[r2SCAN+rVV10] NiSnSb₂S₆ in P2₁/c, no spin: theoretical direct gap Eg^dir = 0.40 eV
[DFT-r2SCAN] MgSnP₂ in Pna2₁: calculated density = 3.40 g/cm³, energy above the lowest-energy combination of other phases = -7 meV atom⁻¹, cohesive energy per atom = 3.34 eV per atom
[DFT-r2SCAN] LaAuRuO₄ in P2/c: cell volume per atom = 16.2 Å³ per atom
[the learned potential PET-OMATPES, at its own relaxed structure and not DFT's] CoWN₂ in P6₃/mmc: mean atomic volume of the MLFF-optimized structure = 11.27 Å³ per atom, formation energy ΔEf with structures relaxed and evaluated by a machine-learned interatomic potential = -0.166 eV per atom, MLIP energy above competing phases (MLIP-relaxed structures) = 147 meV atom⁻¹
[r2SCAN+U] CaMnAl₂O₆ in C2/c (remark: the magnetic order is undecided): maximum local moment m_max = 2.57 μ_B, net magnetization = 0.32 T, energetic preference for ferromagnetism over the lowest-lying alternative ordering = 0.0 meV per magnetic atom
[r2SCAN+U] Mg3V7Si5O20 in C2/m: maximum local moment m_max = 2.15 μ_B, net magnetization = 0.00 T, energetic preference for ferromagnetism over the lowest-lying alternative ordering = -295 meV per magnetic atom
[DFT-PBEsol] Ti4O in Cmce, (041) surface: work function = 4.01 eV
[DFT-r2SCAN] Fe₄Pt in R-3m: cell volume per atom = 12.7 Å³ per atom